intermetallic HfTa₆Nb₂ [P3̄m1] | RPA@r²SCAN | formation energy: 0.05 eV per atom
Y₂GaAl₄Si (yttrium gallium aluminum silicide) [Amm2], biaxial ε∥ = +1.5%, (001) plane | r²SCAN | density of states within about 0.2 eV of the Fermi level: 0.226 states/eV per atom | mean in-plane stress, positive in tension: 1.587 GPa
chalcopyrite silver thioaluminate [I4̄2d], under an applied pressure of 3 GPa | HSE | theoretical band gap: 3.31 eV; vs experiment: AgAlS2 (chalcopyrite, I-42d) at ambient pressure: band gap = 3.13 eV
InAl₄PAs₄ [R3m] | SCAN | formation energy: -0.55 eV per atom
C₂₀H₁₄N₂S₆ [P2₁/c], under an applied pressure of 4.5 GPa | HSE06+D3(BJ) | lowest optical phonon at the zone centre (negative if imaginary): 46.59 cm⁻¹
intermetallic PtAg₂Au₂ [Cm] | PET-OMAD-S (machine-learned potential) | volume: 16.3 Å³ per atom
W₂RuPd₂Si₄ (tungsten ruthenium palladium silicide) [P3m1], at the lattice parameters of W₂RuNi₂Si₄ | GGA-PBEsol | density of states within about 0.2 eV of the Fermi level: 0.413 states/eV per atom | shear modulus (Hill average): 53.95 GPa | Young's modulus (Hill average): 152.5 GPa | elastic constant C11: 364.3 GPa | elastic constant C12: 253.7 GPa | elastic constant C13: 254.3 GPa
Nb3Co8Zn [P3m1] | HSE (remark: doubtful) | volume: 13.3 Å³ per atom
Rb₂MgHgF₆ (rubidium magnesium mercury fluoride) [Fm3̄m] | TPSSh | theoretical smallest direct gap: 4.330 eV
intermetallic CaYCu₂Sn₂ [P3̄m1] | SOGGA | volume: 21.4 Å³ per atom
CdZn5Se2Te4 [P3m1] | GGA-PBEsol | hole mass (harmonic mean over directions): 0.227 m_e
intermetallic TaPd₂Cu [I4/mmm] | LDA | density of states within about 0.2 eV of the Fermi level: 0.506 states/eV per atom | mean Fermi velocity: 2.815 10⁵ m/s